uncovered Ru(0001) vs. NH2/NH-terminated amorphous Si3N4 (4.3 and 4.3 per nm² respectively), initial uptake of bis(ethylcyclopentadienyl)ruthenium after the inhibitor 1,2,4-triazole (100 Pa; a full layer wherever it stays), 10 Pa precursor partial pressure / transition-state theory on rev-vdW-DF2//r²SCAN+rVV10 (no better than guessing on published processes) (remark: this method missed its lab check on sticking probabilities; first steps on ideal surfaces, not a film's selectivity; one patch of a glass that a learned potential made; the slab has a lower form; this approach missed its lab check on selectivity; uptake on Ru(0001) is rough; uptake on Si3N4 is rough) / decadic logarithm of the uptake rate ratio r(Ru(0001))/r(Si3N4) at 150 °C 17.0 / decadic logarithm of the uptake rate ratio r(Ru(0001))/r(Si3N4) at 250 °C 13.8 / decadic logarithm of the uptake rate ratio r(Ru(0001))/r(Si3N4) at 350 °C 11.5